{"compound": "B2CCePt2", "space_group": "I4/mmm", "method": "r2SCAN+rVV10", "modulus of rigidity [GPa]": 96, "tensile modulus [GPa]": 249}
{"compound": "Ge3Nb2Zr3", "space_group": "P6_3/mcm", "method": "r2SCAN", "r2SCAN resistivity of a square wire of width 8 nm at 300 K, including any spin-orbit correction [uOhm cm]": 40.8, "r2SCAN Drude scattering time τ of electrons at 300 K, including any SOC correction [fs]": 10.8, "ρ_ph(77 K) from Ziman's formula (r2SCAN, with any SOC correction) [uOhm cm]": 9.09, "r2SCAN plasma energy including any spin-orbit correction [eV]": 2.71, "temperature coefficient of the phonon-limited resistivity at 300 K (r2SCAN, with any spin-orbit correction) [% per K]": 0.366, "maximum-to-minimum directional resistivity ratio from r2SCAN with any spin-orbit coupling correction": 3.31}
{"compound": "Ba3Mo4O16Sr", "space_group": "P-4", "system": "temperature: 900, bands: hse06, carriers: electrons, doping: 19", "method": "phonons at Γ and the response to a field (r2SCAN+U)", "relative permittivity ε_r (static, AMSET input)": 9.6, "effective POP energy [meV]": 37}
{"compound": "Li2NiO20P4Ti4", "space_group": "P-1", "method": "r2SCAN+U", "computed bandgap energy [eV]": 3.4}
{"compound": "Ba3MgO9Re2", "space_group": "P-3m1", "method": "r2SCAN", "volume [Å3/atom]": 13}
{"compound": "Pr2NiTiO6", "space_group": "P21/c", "method": "Meep, on r2SCAN+U with the gap of HSE06", "wire-grid ER (193 nm) [dB]": 30.0, "transmittance of the wire-grid polarizer at 193 nm [%]": 27}
{"compound": "Cu2O2S2Sr2Zn", "space_group": "I4/mmm", "method": "PBEsol", "volume [Å3/atom]": 15}
{"compound": "Ba3GeO5", "space_group": "I4/mcm", "method": "r2SCAN", "computed bandgap energy [eV]": 3.6}
{"compound": "AlGe3Ni2", "space_group": "P-4m2", "method": "PBEsol", "crystallographic density D_x [g/cm3]": 6.77, "energy relative to competing phases [meV atom⁻¹]": -2, "N(E_F) [per eV per atom]": 0.31}
{"compound": "ZnF2", "space_group": "Pbcn", "method": "r2SCAN", "modulus of rigidity [GPa]": 36, "tensile modulus [GPa]": 96, "experiment": "ZnF2 (rutile, P42/mnm): shear modulus = 39.33 GPa (298 K, Hill average of single-crystal constants, ultrasonic pulse)"}
{"compound": "K2PaF7", "space_group": "C2/c", "method": "r2SCAN+rVV10", "crystallographic density D_x [g/cm3]": 4.95, "energy relative to competing phases [meV atom⁻¹]": -22, "energy of cohesion [eV atom⁻¹]": 5.29}
{"compound": "CaIr2Zr2", "space_group": "I4/mmm", "method": "Ziman's formula (on r2SCAN's electron-phonon coupling, with PBEsol's spin-orbit correction)", "temperature coefficient of the phonon-limited resistivity at 300 K (r2SCAN, with any spin-orbit correction) [% per K]": 0.353}
{"compound": "In2NiY", "space_group": "Cmcm", "system": "(130)-oriented surface, no spin", "method": "r2SCAN", "surface energy γ [J m⁻²]": 1.1}
{"compound": "Cu3FeLa2O10Sr2", "space_group": "Pbam", "method": "r2SCAN+U", "net magnetic moment μ [μB per atom]": 0.0}
{"compound": "Te4TiZr", "space_group": "P2/m", "method": "rev-vdW-DF2", "ΔH_f [eV atom⁻¹]": -0.8}
{"compound": "Ba4ZrNb9O18", "space_group": "I4/mmm", "method": "r2SCAN", "spin polarization P of the electric current (P < 0 for minority spin) [%]": 0.00, "smallest unscreened plasma frequency for any polarisation direction [eV]": 0.92, "largest principal plasma frequency [eV]": 3.13, "ρ × λ [10⁻¹⁶ Ω m²]": 36.7, "resistivity × electron MFP, best axis [10⁻¹⁶ Ω m²]": 25.8, "resistivity × electron MFP, worst axis [10⁻¹⁶ Ω m²]": 239.0}